First-principles data

r2SCAN run on MoP (No. 187) finished: frequency of the lowest Γ-point optical mode (negative values denote imaginary frequencies) = 397.4 cm^-1, basal-plane resistivity due to electron-phonon scattering at 300 K = 12.47 μΩ cm, c-axis ρe-ph at 300 K = 9.164 μΩ cm, electron-phonon coupling parameter = 0.281, electron mean free path at 300 K = 10.63 nm
r2SCAN run on Sc6AlGaSi4 (C2/m) finished: frequency of the lowest Γ-point optical mode (negative values denote imaginary frequencies) = 94.53 cm^-1
HSE06 run on chalcopyrite MgGeP2, -2% biaxial strain in the (100) plane finished: frequency of the lowest Γ-point optical mode (negative values denote imaginary frequencies) = 110.4 cm^-1
vdW-DF2 run on Pd2PtSn (No. 123), -4.5% biaxial strain in the (001) plane finished: frequency of the lowest Γ-point optical mode (negative values denote imaginary frequencies) = 52.26 cm^-1
PBEsol run on PbMgSSe (No. 160) finished: frequency of the lowest Γ-point optical mode (negative values denote imaginary frequencies) = 73.61 cm^-1
PBEsol run on WMoRu5Ir (Amm2) finished: frequency of the lowest Γ-point optical mode (negative values denote imaginary frequencies) = 114.8 cm^-1, electron-phonon coupling parameter = 0.463, electron mean free path at 300 K = 5.838 nm
r2SCAN+D3(BJ)-ATM run on Ba2SrSeO6 (No. 225) finished: frequency of the lowest Γ-point optical mode (negative values denote imaginary frequencies) = 67.67 cm^-1, one-third of the trace of the high-frequency dielectric tensor = 3.822, long-wavelength index of refraction (isotropic average) = 1.955, signed birefringence (nε − nω) = 0.000
HISS run on MgPt2Al (No. 123) finished: frequency of the lowest Γ-point optical mode (negative values denote imaginary frequencies) = 77.42 cm^-1